DFT results

crystal & space group & functional & result \\
\hline
HfGeTe$_4$ & Cmc2$_1$, no. 36 & r²SCAN+rVV10 & Hf 5d electron count per atom (filled states) 3.0; Ge 4s electron count per atom (filled states) 1.6; normalized first moment of the occupied Ge 4s projected density of states about the VBM -8.35 eV; Ge 4p electron count per atom (filled states) 2.4; Te 5s electron count per atom (filled states) 1.8; normalized first moment of the occupied Te 5s projected density of states about the VBM -11.31 eV \\
Y3RhTe & P21/m & r²SCAN+rVV10 & g(E$_F$) 0.66 per eV per atom \\
KCeAuSe3 & Cmcm & HSE & calculated energy band gap 1.37 eV \\
CuNi$_2$TeO$_6$ & P1, no. 1 & r²SCAN+U shifted to the HSE06 gap & static index of refraction (electronic only) 2.08; ion-clamped dielectric constant 4.33; refractive index n (λ = 589 nm) 2.16; long-wavelength birefringence 0.098; birefringence (λ = 589 nm) 0.124; V$_d$ 15 \\
Na4MnTeO6 & C2 & r²SCAN+U & cell volume per atom 11.8 Å^3/atom \\
NaIr$_4$S$_8$ & Cm, no. 8 & r²SCAN & sodium electric field gradient (V$_{zz}$) -1.39 ×10²¹ V/m²; Na quadrupolar asymmetry parameter η$_Q$ 0.22; magnitude of e²qQ/h at the Na site 3.50 MHz; frequency of the uppermost Na NQR line 1.77 MHz \\
SrIn$_5$Ga$_2$ & Immm, no. 71 & r²SCAN & average Bader volume of Sr 22.1 Å³; average Bader volume of In 27.7 Å³; average Bader volume of Ga 24.3 Å³ \\
C12H12N10O10S2Zn & P-1 & r²SCAN+rVV10 & average Bader volume of Zn 9.1 Å³; average Bader volume of C 10.1 Å³; average Bader volume of O 16.4 Å³; average Bader volume of N 11.0 Å³; average Bader volume of H 5.2 Å³; average Bader volume of S 4.5 Å³ \\